Formula; Symmetry; System; Functional; Remark; Vacancy-induced change in total magnetic moment [μ_B]
Ti2In2N; R-3m; neutral In vacancy; DFT-r2SCAN; -; 0.00
lithium yttrium silver telluride (LiY2AgTe4); P2/m, no. 10; neutral tellurium vacancy; r²SCAN+rVV10; -; 0.00
K4Zn4H6Te3; Cmc21, no. 36; neutral zinc vacancy; r²SCAN+rVV10; -; 0.00
ordered W0.5Mo0.5O3; P21/c, no. 14; neutral oxygen vacancy; DFT-r2SCAN; -; 0.00
lanthanum zirconium sulfide (La2ZrS5); Pnma, no. 62; neutral sulfur vacancy; r²SCAN+rVV10; -; 0.00
Ba4Bi2O; I4mm; neutral Ba vacancy; r²SCAN+rVV10; -; 0.00
CoNbO4; C2/m; neutral O vacancy; DFT-r2SCAN; -; 0.00
scandium titanium nitride (Sc9Ti3N13); R3, no. 146; neutral nitrogen vacancy; DFT-r2SCAN; -; 0.97
Ca4EuO(BO3)3; Cm; neutral B vacancy; DFT-r2SCAN; -; 1
intermetallic VWNiPt3; Pmmn, no. 59; neutral nickel vacancy; DFT-r2SCAN; -; 0.16
Ca10Sb2Te7; I-4m2; neutral Te vacancy; r²SCAN+rVV10; -; 0.00
rubidium lead bismuth selenide (RbPb2BiSe4); R-3m, no. 166; neutral lead vacancy; r²SCAN+rVV10; -; 0.00
cobalt tungsten nitride (CoWN2); P63/mmc, no. 194; neutral nitrogen vacancy; DFT-r2SCAN; -; 0.89
Hg2Cd3TeS4; I-4m2; neutral Cd vacancy; r²SCAN+rVV10; -; 0.12
InGaN2; Pna21; neutral Ga vacancy; DFT-r2SCAN; unsure; 0.00
Li24Hf12AsN23; R3, no. 146; neutral nitrogen vacancy; DFT-r2SCAN; -; 0.00
intermetallic HfPtGa; F-43m, no. 216; neutral gallium vacancy; DFT-r2SCAN; -; -6.42
barium bismuth oxide (Ba6Bi3O2); I4/mmm, no. 139; neutral barium vacancy; r²SCAN+rVV10; -; 0.00
ScZr2SnN2; P63/mmc; neutral N vacancy; DFT-r2SCAN; -; 0.00
manganese vanadium nitride (Mn4VN5); I4/m, no. 87; neutral nitrogen vacancy; DFT-r2SCAN; -; 0.39
Rb6Cu3Mn2TaSe4S8; Fddd; neutral Cu vacancy; DFT-r2SCAN; -; -1
tantalum platinum silicide (TaPt5Si); P4/mmm, no. 123; neutral platinum vacancy; DFT-r2SCAN; -; 0.00
Zn2Sb6Te4Se5S2; P-3m1; neutral Zn vacancy; r²SCAN+rVV10; -; 0.00
Ca2Mg2As2Se; R-3m, no. 166; neutral selenium vacancy; DFT-r2SCAN; -; 0.00